First-principles data

When the (310) surface of Zr4TaAl3 [I4/mcm] is calculated with r²SCAN, the work function is 3.94 eV.
When Ho2Mn2O7 [Fd-3m] is calculated with r2SCAN+rVV10, without spin-orbit coupling, averaged at 300 K, over all directions, the mean hole mass is 2.22 mₑ.
We ran r2SCAN+rVV10 on orthorhombic niobium diselenide [Pmmn, #59] and found that its barrier to sliding is 2.67 meV/Å² and its barrier to sliding, at the harder gap if there are two is 2.67 meV/Å².
We ran r²SCAN on monoclinic Sn₄(C₂O₄)(PO₄)₂ [P2₁/c, #14] and found that its bulk modulus is 19 GPa.
We ran r²SCAN on cubic MnCo [Pm-3m, #221] and found that its formation energy is -0.12 eV per atom.
When tetragonal Bi₂OSe₂ [P4/nmm, #129] is calculated with HSE06+D3, the magnetic moment is 0.00 μB per atom.
Experimentally, Zn2SnO4 (Fd-3m) has an ionisation energy of 7.94 eV. We ran r²SCAN on the tetragonal zinc orthostannate(100) surface [P4₁22, #91] and found that its ionization energy is 6.37 eV.
We ran r²SCAN on the orthorhombic Ho₃Co₄Ga₄(101) surface [Immm, #71] and found that its surface energy is 1.48 J/m².